With DFT-LDA, we obtain for the (001) surface plane of monoclinic V$_{2}$Ti$_{3}$N$_{4}$ [C2/m] (12.4 Å slab) (remark: doubtful: it includes the strain energy of another functional's geometry) an E$_{surf}$ of 2.89 J m⁻².